{"compound": "Si2H6 adsorbed on Si-terminated tetragonal MoSi2(112) precovered with 19.4 Mo per nm²", "system": "1.24 nm² cell", "method": "rev-vdW-DF2", "remark": "the surface itself rearranges; the layer rearranges into a lower form than its reference; an adsorbed state may be short-lived; it may split as it lands", "d(Si_ads–Mo_surf), shortest [Å]": 2.60, "d(H_ads–Mo_surf), shortest [Å]": 1.81, "r_max(Si–H), adsorbate-internal bonds [Å]": 1.86, "d(Si–Si) in the adsorbate [Å]": 2.35}
{"compound": "the reaction cyclo[C(CHC)CHCHCHCH]* → CHCHCHC(CH)CHC* on Rh(111) precovered with 3.0 I per nm²", "system": "1.01 nm² cell", "method": "harmonic transition-state theory on rev-vdW-DF2", "remark": "this method missed its lab check on clean surfaces' barriers", "log₁₀ of the forward rate constant kf (s⁻¹) at 200 °C": -0.4, "log₁₀ of the forward rate constant kf (s⁻¹) at 300 °C": 2.0, "log₁₀ of the forward rate constant kf (s⁻¹) at 400 °C": 3.6, "log10 of the reverse rate coefficient in s⁻¹ at 300 °C": 9.5}
{"compound": "gaseous AlF2(NH2)⁻", "system": "doublet, anion of: amidodifluoroaluminium", "method": "ωB97X-D3(BJ)", "Hirshfeld charge on Al [e]": 0.12, "Hirshfeld charge q(F) per atom [e]": -0.39, "Hirshfeld charge of the amido ligand [e]": -0.34, "Hirshfeld spin population ρ_spin(Al)": 0.81, "Hirshfeld spin population ρ_spin of each F": 0.04, "Hirshfeld-integrated spin density on the amide (NH2) ligand": 0.10}
{"compound": "NH2 adsorbate on a hydroxylated In2O3(111) surface (bixbyite structure) with a bridging OH coverage of 3.4 per nm²", "system": "molecularly adsorbed at 0.56 per nm²", "method": "r2SCAN+rVV10", "remark": "a self-trapped state could be lower; the gap nearly closes, so it's sensitive to the cell and method; a bond of the surface opens", "nonlocal correlation contribution to the adsorption energy (dispersion) [eV]": -0.16, "zero-point vibrational energy difference upon adsorption [eV]": 0.27, "highest harmonic ν̃ of the adsorbate [cm^-1]": 3477}
{"compound": "α-GeSe", "space_group": "Pnma", "system": "C interstitial", "method": "G₀W₀@r2SCAN + r2SCAN+rVV10 relaxation energies", "remark": "a lower state may be missing; a charge may not be stable; not converged with the cell's size; not checked against measurements", "E(-/2-) - E_VBM [eV]": 0.59}
{"compound": "amorphous TiO2 with 4.1 OH per nm²", "system": "reaction O-H* + Si(nPr)(OMe)3 → O-Si(nPr)(OMe)2* + MeOH (Si(nPr)(OMe)3 = trimethoxy(propyl)silane), 1.46 nm² cell", "method": "r2SCAN+rVV10", "remark": "this method missed its lab check on barriers; one patch of a glass that a learned potential made; the saddle covers only part of the step; the saddle may be that of another motion", "ETS − EIS, with the adsorbed state as initial state (IS) [eV]": 0.61, "transition-state energy referenced to the reactants at infinite separation [eV]": -0.78}
{"compound": "Al(CH3CH(CH2)CH3)3Br* → Al(CH3CH(CH2)CH3)3* + Br* on the Al-terminated Al3Ti(110) surface", "method": "rev-vdW-DF2", "remark": "this method puts whole depositions too far uphill", "ΔEr (each adsorbed species calculated separately) [eV]": 0.00}
{"compound": "SiI* → I* + Si* on Si-precovered Mo(110) (16.9 Si atoms/nm²)", "system": "surface cell area 1.12 nm²", "method": "rev-vdW-DF2", "remark": "not checked against measurements; the surface itself rearranges", "ΔEr (each adsorbed species calculated separately) [eV]": 0.13}
{"compound": "HfAl", "space_group": "Cmcm", "system": "off-center C on the Al site", "method": "r2SCAN", "Ω_rel (supercell size: 192 sites) [Å3]": -4.9, "d_min(defect–Hf) [Å]": 2.23, "C defect-atom offset from the site center, Δr [Å]": 0.84}
{"compound": "amorphous SiO2 film surface with an areal OH density of 4.1/nm²", "system": "reaction Mo(cht)(CO)3 → Mo(cht)(CO)2* + CO (Mo(cht)(CO)3 = tricarbonyl(cycloheptatriene)molybdenum) at a full inhibitor layer of butylphosphonic acid (bound by BuPO3H2 + OH* → PC4H10O3* + H2O; 3.4 per nm²), less one molecule per cell,, at a gas pressure of 10 Pa, in a 1.45 nm² simulation cell", "method": "transition-state theory on HSE06-D3(BJ)//r2SCAN+rVV10", "remark": "not checked against measurements; a spectator ligand has slipped on or left its metal; from a constrained structure, not a true saddle; one patch of a glass that a learned potential made; the slab has a lower form; with estimated vibrations", "lg(r_net / s⁻¹) per site, competing pathways excluded, T = 150 °C": -17.1, "lg(r_net / s⁻¹) per site, competing pathways excluded, T = 250 °C": -14.0, "lg(r_net / s⁻¹) per site, competing pathways excluded, T = 350 °C": -12.0}
{"compound": "loss of O⁻ from gaseous MoO2F⁻ to give MoOF", "method": "ωB97M-V//ωB97X-D3(BJ)", "remark": "not checked against measurements", "dissociation energy (T = 0 K) [eV]": 6.96}
{"compound": "a shorted capacitor of polar (Pca21) Hf0.5Zr0.5O2 (001) between W(110) electrodes", "system": "8 cation planes thick, ordered alloy, bcc W strained to fit the film, single domain, polarization counted from cubic fluorite, with Si in place of all the outermost cations at its top interface, polarized away from the top interface", "method": "RPBE on r2SCAN+rVV10 geometries", "remark": "not checked against measurements; an interface reacted", "through-thickness electric field in the film (positive along P, negative against it) [MV/cm]": 1.7}
{"compound": "ligand exchange reaction [Fe(H2O)6]³⁺ + CHO2⁻ → [Fe(CH2O2)(OH)(H2O)4]²⁺ + H2O in water", "system": "ligand, in any protonation state: formate", "method": "LC-ωPBE-D3(BJ)/SMD//B3LYP-D4 with no outer waters", "remark": "the same calculation in ωB97M-V/SMD missed its lab check; the method's mean absolute error on like measurements is 8.8 log units", "log10 of the complex formation constant at 25 °C": 12.6}
{"compound": "W(NtBu)2(NMe2)2 adsorbed on hydroxylated monoclinic HfO2(-111), with 2.3 terminal OH and 2.3 bridging OH per nm²", "system": "molecularly adsorbed at 0.57 per nm²", "method": "r2SCAN+rVV10", "remark": "at best metastable, as a reacted form is lower in r2SCAN+rVV10", "net Bader charge of the adsorbate [e]": 0.10, "vacuum level shift upon adsorption [eV]": -0.66}
{"compound": "gaseous HO2", "system": "name: hydroperoxyl radical", "method": "r2SCAN-D4//ωB97X-D3(BJ)", "remark": "not checked against measurements", "vertical ionization energy [eV]": 11.32, "vertical EA [eV]": 0.21, "E(neutral) − E(anion) at the anion's equilibrium geometry [eV]": 1.10}
{"compound": "aqueous cleavage of the Si-Si bond of Si(OSiH3)3-SiH3 (a cluster model of silicon under its native oxide) by HF", "system": "1 M etchant, 3 more waters treated explicitly, associative channel", "method": "ωB97M-V/C-PCM//B3LYP-D4", "remark": "this method missed its lab check; the change with temperature is unreliable", "per-bond log10 TST rate (rate in s⁻¹) for 1 M etchant at T = 80 °C": -6.0}